| crystal | system | functional | remark | ¹⁷O C_Q [MHz] | quadrupolar asymmetry parameter η_Q |
|---|---|---|---|---|---|
| amorphous InGaZnO4 (a-InGaZnO4) | O atom (bonded to 1 In, 1 Ga and 2 Zn; 2.85 Å from the defect) at interstitial H (charge -1; as H on metal; nearest metals Ga at 1.6 Å, Zn at 1.8 Å, Zn at 2.9 Å, Zn at 3.2 Å and Zn at 3.3 Å) | r2SCAN meta-GGA | such values missed their lab check; a learned potential made the glass; the structure isn't a minimum in HSE06; usually not the lowest form at this charge | -2.29 | 0.78 |